{"formula": "Co2VO3(PO4)", "sg": "Cm", "xc": "r²SCAN+U", "second-order elastic constant C46 [GPa]": -5.2}
{"formula": "CrSn2F6", "sg": "P-1", "xc": "r²SCAN+U+rVV10", "second-order elastic constant C24 [GPa]": -3.6, "second-order elastic constant C25 [GPa]": 3.0, "second-order elastic constant C26 [GPa]": -4.0, "second-order elastic constant C34 [GPa]": -6.1, "second-order elastic constant C35 [GPa]": -3.9, "second-order elastic constant C36 [GPa]": -0.8}
{"formula": "CH6N6O5", "sg": "P-1", "xc": "r²SCAN+rVV10", "second-order elastic constant C11 [GPa]": 62.1, "second-order elastic constant C12 [GPa]": 16.7, "second-order elastic constant C13 [GPa]": 20.4, "second-order elastic constant C22 [GPa]": 49.6, "second-order elastic constant C23 [GPa]": 13.1, "second-order elastic constant C33 [GPa]": 50.9}
{"formula": "NaYCoWO6", "sg": "P21", "xc": "r²SCAN+U", "second-order elastic constant C44 [GPa]": 70.5, "second-order elastic constant C55 [GPa]": 66.3, "second-order elastic constant C66 [GPa]": 65.8, "second-order elastic constant C15 [GPa]": 5.0, "second-order elastic constant C25 [GPa]": -2.2, "second-order elastic constant C35 [GPa]": 10.6}
{"formula": "RhSiTe", "sg": "P21/c", "xc": "r2SCAN", "second-order elastic constant C44 [GPa]": 71.9, "second-order elastic constant C55 [GPa]": 68.7, "second-order elastic constant C66 [GPa]": 93.6, "second-order elastic constant C15 [GPa]": 7.0, "second-order elastic constant C25 [GPa]": -15.4, "second-order elastic constant C35 [GPa]": -28.1}
{"formula": "K3MnO3", "sg": "P21/c", "xc": "r²SCAN+U", "second-order elastic constant C11 [GPa]": 62.7, "second-order elastic constant C12 [GPa]": 28.8, "second-order elastic constant C13 [GPa]": 39.0, "second-order elastic constant C22 [GPa]": 65.6, "second-order elastic constant C23 [GPa]": 23.8, "second-order elastic constant C33 [GPa]": 71.1}
{"formula": "Cr3S4-type FeTi2S4", "xc": "r2SCAN", "second-order elastic constant C44 [GPa]": 42.4, "second-order elastic constant C55 [GPa]": 38.4, "second-order elastic constant C66 [GPa]": 64.1, "second-order elastic constant C15 [GPa]": 0.2, "second-order elastic constant C25 [GPa]": 1.9, "second-order elastic constant C35 [GPa]": 1.8}
{"formula": "Ho5Pd2In4", "sg": "Pbam", "xc": "r2SCAN", "second-order elastic constant C11 [GPa]": 119, "second-order elastic constant C12 [GPa]": 47.7, "second-order elastic constant C13 [GPa]": 57.9, "second-order elastic constant C22 [GPa]": 138, "second-order elastic constant C23 [GPa]": 56.6, "second-order elastic constant C33 [GPa]": 99.0}